DFT results

r2SCAN meta-GGA gives a vacancy of O in MgO (Fm-3m) (charge 0) (remark: such values missed their lab check) an O 1s ΔBE (initial state, defective minus perfect crystal, 12-atom average at 3.0 Å from the defect center) of 0.02 eV.
r2SCAN meta-GGA predicts that the H_i defect in monoclinic hafnia (P2_1/c) (defect charge of +1) (remark: such values missed their lab check) has an O 1s initial-state CLS (binding-energy scale, perfect-crystal reference) of one atom at a distance of 2.9 Å from the defect centre of 0.19 eV, an O 1s initial-state CLS (binding-energy scale, perfect-crystal reference) of one atom at a distance of 3.1 Å from the defect centre of 0.15 eV, an O 1s initial-state CLS (binding-energy scale, perfect-crystal reference) of one atom at a distance of 3.7 Å from the defect centre of 0.33 eV, an O 1s initial-state CLS (binding-energy scale, perfect-crystal reference) of one atom at a distance of 4.2 Å from the defect centre of 0.34 eV and an O 1s initial-state CLS (binding-energy scale, perfect-crystal reference) of one atom at a distance of 4.6 Å from the defect centre of 0.35 eV.
r2SCAN meta-GGA predicts that the Si_Zr defect in monoclinic zirconium dioxide (defect charge of 0) (remark: such values missed their lab check) has an O 1s initial-state CLS (binding-energy scale, perfect-crystal reference) of one atom at a distance of 3.5 Å from the defect centre of 0.08 eV and an O 1s initial-state CLS (binding-energy scale, perfect-crystal reference) of one atom at a distance of 3.7 Å from the defect centre of 0.14 eV.
r2SCAN meta-GGA gives the C_O defect in bixbyite indium(III) oxide (Ia-3) (defect charge of +2) (remark: such values missed their lab check) an O 1s initial-state CLS (binding-energy scale, perfect-crystal reference) of one atom at a distance of 3.2 Å from the defect centre of 0.87 eV, an O 1s initial-state CLS (binding-energy scale, perfect-crystal reference) of one atom at a distance of 3.3 Å from the defect centre of 0.96 eV, an O 1s initial-state CLS (binding-energy scale, perfect-crystal reference) of one atom at a distance of 3.7 Å from the defect centre of 0.73 eV and an O 1s initial-state CLS (binding-energy scale, perfect-crystal reference) of one atom at a distance of 4.7 Å from the defect centre of 1.15 eV.
r2SCAN meta-GGA predicts that Hf on In's site next to interstitial O in InGaZnO4 (P2/m) (Ga and Zn ordered in rows, charge -1, on the O site with 1 Zn at 1.98 Å and 3 In at 2.15 to 2.17 Å and the In site with 6 O at 2.15 to 2.21 Å) (remark: such values missed their lab check) has an O 1s initial-state CLS (binding-energy scale, perfect-crystal reference) of one atom at a distance of 3.6 Å from the defect centre of -0.50 eV and an O 1s ΔBE (initial state, defective minus perfect crystal, 2-atom average at 3.7 Å from the defect center) of -0.66 eV.
r2SCAN meta-GGA predicts that v_O–v_O in HZO (HfZrO4) (Pc) (polar orthorhombic, plane-by-plane Hf/Zr (001) stacking, charge q = -2, at the O position with 2 bonds to Hf (d = 2.04–2.13 Å) and 1 to Zr (d = 2.17 Å) and that with 2 bonds to Hf (d = 2.13–2.25 Å) and 2 to Zr (d = 2.13–2.26 Å)) (remark: such values missed their lab check) has an O 1s initial-state CLS (binding-energy scale, perfect-crystal reference) of one atom at a distance of 2.3 Å from the defect centre of -0.07 eV, an O 1s initial-state CLS (binding-energy scale, perfect-crystal reference) of one atom at a distance of 2.5 Å from the defect centre of -0.10 eV, an initial-state O 1s ΔBE referenced to the defect-free host (1 atom, distance to defect center 2.8 Å, algebraic minimum over 2 nonequivalent sites at that distance) of -0.30 eV, an initial-state O 1s core-level shift (CLS, binding-energy scale) from pristine bulk for one atom in the shell 2.8 Å from the defect center, higher in value of the shell's 2 site classes of -0.21 eV, an O 1s initial-state CLS (binding-energy scale, perfect-crystal reference) of one atom at a distance of 2.9 Å from the defect centre of 0.35 eV and an O 1s initial-state CLS (binding-energy scale, perfect-crystal reference) of one atom at a distance of 3.1 Å from the defect centre of -0.19 eV.
r2SCAN meta-GGA predicts that the Si_Y defect in cubic yttria (Ia-3) (q = -1, 6-fold coordinated Y site, host Y–O bond lengths 2.25–2.33 Å) (remark: such values missed their lab check) has an O 1s initial-state CLS (binding-energy scale, perfect-crystal reference) of one atom at a distance of 1.6 Å from the defect centre of 0.50 eV, an O 1s ΔBE (initial state, defective minus perfect crystal, 2-atom average at 1.7 Å from the defect center) of 0.56 eV, an O 1s ΔBE (initial state, defective minus perfect crystal, 2-atom average at 3.1 Å from the defect center) of -0.84 eV, an O 1s initial-state CLS (binding-energy scale, perfect-crystal reference) of one atom at a distance of 3.3 Å from the defect centre of -1.07 eV, an O 1s initial-state CLS (binding-energy scale, perfect-crystal reference) of one atom at a distance of 3.8 Å from the defect centre of -0.21 eV and an O 1s initial-state CLS (binding-energy scale, perfect-crystal reference) of one atom at a distance of 4.0 Å from the defect centre of -0.26 eV.
r2SCAN meta-GGA gives Ge on Si's site in Si2N2O (Cmc21) (charge 0) (remark: such values missed their lab check) an O 1s initial-state CLS (binding-energy scale, perfect-crystal reference) of one atom at a distance of 1.8 Å from the defect centre of -0.02 eV, a N 1s ΔBE (initial state, defective minus perfect crystal, 3-atom average at 1.8 Å from the defect center) of 0.22 eV, a Si 2p ΔBE (initial state, defective minus perfect crystal, 4-atom average at 3.0 Å from the defect center) of -0.02 eV, a Si 2p ΔBE (initial state, defective minus perfect crystal, 2-atom average at 3.1 Å from the defect center) of -0.01 eV, a Si 2p initial-state CLS (binding-energy scale, perfect-crystal reference) of one atom at a distance of 3.2 Å from the defect centre of -0.13 eV and a N 1s ΔBE (initial state, defective minus perfect crystal, 2-atom average at 3.2 Å from the defect center) of 0.06 eV.
r2SCAN meta-GGA predicts that C_O–H_i in alpha-quartz silicon dioxide (defect charge of -1) (remark: such values missed their lab check) has an O 1s initial-state CLS (binding-energy scale, perfect-crystal reference) of one atom at a distance of 3.1 Å from the defect centre of -0.87 eV, an O 1s ΔBE (initial state, defective minus perfect crystal, 2-atom average at 3.2 Å from the defect center) of -1.44 eV and an O 1s initial-state CLS (binding-energy scale, perfect-crystal reference) of one atom at a distance of 3.3 Å from the defect centre of -1.24 eV.
r2SCAN meta-GGA gives the Se_O defect in zinc(II) oxide (ZnO) (defect charge of 0) (remark: such values missed their lab check) an O 1s ΔBE (initial state, defective minus perfect crystal, 10-atom average at 3.3 Å from the defect center) of -0.02 eV, an initial-state O 1s ΔBE referenced to the defect-free host (1 atom, distance to defect center 5.2 Å, algebraic minimum over 2 nonequivalent sites at that distance) of -0.05 eV and an initial-state O 1s core-level shift (CLS, binding-energy scale) from pristine bulk for one atom in the shell 5.2 Å from the defect center, higher in value of the shell's 2 site classes of 0.08 eV.
r2SCAN meta-GGA gives v_Ga–v_O in beta-gallium(III) oxide (C2/m) (charge q = -1, host sites Ga (CN 4, d(Ga–O) = 1.84–1.87 Å), Ga (CN 4, d(Ga–O) = 1.84–1.87 Å), O (CN 3, d(O–Ga) = 1.84–1.94 Å) and Ga (CN 4, d(Ga–O) = 1.84–1.87 Å)) (remark: such values missed their lab check) an initial-state O 1s ΔBE referenced to the defect-free host (1 atom, distance to defect center 3.9 Å, algebraic minimum over 2 nonequivalent sites at that distance) of -0.95 eV, an initial-state O 1s core-level shift (CLS, binding-energy scale) from pristine bulk for one atom in the shell 3.9 Å from the defect center, higher in value of the shell's 2 site classes of -0.84 eV, an O 1s initial-state CLS (binding-energy scale, perfect-crystal reference) of one atom at a distance of 5.6 Å from the defect centre of -1.72 eV and an O 1s initial-state CLS (binding-energy scale, perfect-crystal reference) of one atom at a distance of 6.5 Å from the defect centre of 0.49 eV.
r2SCAN meta-GGA gives a vacancy of O next to interstitial H in alpha-Al2O3 (R-3c) (charge -1) (remark: such values missed their lab check) an O 1s initial-state CLS (binding-energy scale, perfect-crystal reference) of one atom at a distance of 2.4 Å from the defect centre of -0.61 eV, an O 1s initial-state CLS (binding-energy scale, perfect-crystal reference) of one atom at a distance of 2.5 Å from the defect centre of -0.37 eV, an O 1s E_B(defective) − E_B(pristine), initial state only, single atom, 3rd highest value of 3 kinds of site at 2.6 Å from the defect centre of -0.84 eV, an O 1s BE shift vs. defect-free bulk in the initial-state approximation (single atom 2.6 Å from the defect centre, 2nd highest in value of 3 environments at this distance) of -0.41 eV, an O 1s binding energy shift from the defect-free crystal in the initial-state approximation, for one atom 2.6 Å from the defect centre (highest value of 3 site types at this distance) of -0.24 eV and an O 1s initial-state CLS (binding-energy scale, perfect-crystal reference) of one atom at a distance of 2.7 Å from the defect centre of -0.27 eV.
r2SCAN meta-GGA gives a vacancy of O next to a vacancy of Ti in rutile TiO2 (P42/mnm) (charge -2) (remark: such values missed their lab check) an initial-state O 1s ΔBE referenced to the defect-free host (1 atom, distance to defect center 3.6 Å, algebraic minimum over 2 nonequivalent sites at that distance) of 0.00 eV, a mean O 1s BE shift vs. defect-free bulk in the initial-state approximation (2 atoms 3.6 Å from the defect centre, higher-valued of 2 groups at this distance) of 0.08 eV, an O 1s initial-state CLS (binding-energy scale, perfect-crystal reference) of one atom at a distance of 3.8 Å from the defect centre of -0.02 eV, an O 1s initial-state CLS (binding-energy scale, perfect-crystal reference) of one atom at a distance of 4.2 Å from the defect centre of 0.39 eV and an O 1s initial-state CLS (binding-energy scale, perfect-crystal reference) of one atom at a distance of 4.7 Å from the defect centre of 0.40 eV.
r2SCAN meta-GGA gives the Al_Sn defect in rutile stannic oxide (P4_2/mnm) (defect charge of -1) (remark: such values missed their lab check) an O 1s ΔBE (initial state, defective minus perfect crystal, 6-atom average at 2.0 Å from the defect center) of -0.83 eV and an O 1s ΔBE (initial state, defective minus perfect crystal, 4-atom average at 3.6 Å from the defect center) of -0.37 eV.
r2SCAN meta-GGA gives Ga on Ge's site next to a vacancy of O in rutile GeO2 (P42/mnm) (charge +1) (remark: such values missed their lab check) an O 1s initial-state CLS (binding-energy scale, perfect-crystal reference) of one atom at a distance of 1.8 Å from the defect centre of 0.58 eV, an O 1s ΔBE (initial state, defective minus perfect crystal, 2-atom average at 2.1 Å from the defect center) of 0.06 eV, an O 1s initial-state CLS (binding-energy scale, perfect-crystal reference) of one atom at a distance of 2.2 Å from the defect centre of -0.14 eV, a Ge 2p initial-state CLS (binding-energy scale, perfect-crystal reference) of one atom at a distance of 2.5 Å from the defect centre of 0.73 eV, an O 1s E_B(defective) − E_B(pristine), initial state only, single atom, 3rd highest value of 3 kinds of site at 2.9 Å from the defect centre of -0.12 eV and a mean initial-state O 1s binding energy shift from the pristine crystal for 2 atoms at 2.9 Å from the defect centre, 2nd highest in value of 3 inequivalent sets there of 0.53 eV.